When AlI3* → AlI2* + I* on Al-precovered Al/Co-terminated CoAl(110) (14.3 Al/nm²) (simulation cell of 0.91 nm² in the surface plane) is calculated with RPBE//rev-vdW-DF2, the Ea from the adsorbed reactant is 0.06 eV, the transition-state energy relative to the gas-phase reactant is -1.82 eV and the difference in gas-referenced transition-state energy between the covered and clean surfaces (covered − clean) is 0.16 eV.
When the reaction Hf(MeCp)(NH2)* → Hf(MeCp)* + NH2* on Hf/N-terminated HfN(100) is calculated with optB88-vdW//rev-vdW-DF2 (remark: the same calculation in rev-vdW-DF2 missed its lab check), the Ea from the adsorbed reactant is 1.41 eV.